DFT results

Mo(321) slab with a CN adsorbate layer (1.11 nm² cell) was studied in rev-vdW-DF2, where its work function at a coverage of 6.3 per nm² equals 5.19 eV, its average net Bader charge on each adsorbate at 6.3 nm^-2 equals -1.32 e, its work function at a coverage of 8.1 per nm² equals 5.24 eV, its average net Bader charge on each adsorbate at 8.1 nm^-2 equals -1.28 e, its work function at a coverage of 9.0 per nm² equals 5.65 eV and its average net Bader charge on each adsorbate at 9.0 nm^-2 equals -1.22 e.

Ru(10-11) slab with a BH adsorbate layer (0.93 nm² cell) was studied in rev-vdW-DF2, where its work function at a coverage of 17.3 per nm² equals 4.96 eV, its average net Bader charge on each adsorbate at 17.3 nm^-2 equals 0.01 e, its work function at a coverage of 22.7 per nm² equals 4.51 eV, its average net Bader charge on each adsorbate at 22.7 nm^-2 equals 0.03 e, its work function at a coverage of 23.8 per nm² equals 4.28 eV and its average net Bader charge on each adsorbate at 23.8 nm^-2 equals 0.04 e.

Within r²SCAN, a freestanding 0.76-nm-thick (110)-oriented thin film of copper in Fm-3m, no. 225 (6 atomic layers, with 5.5 H atoms/nm² adsorbed in an ordered layer on the top face) (remark: this method missed its lab check on elements' work functions) is found to have an average work function of the top and bottom surfaces of 4.67 eV.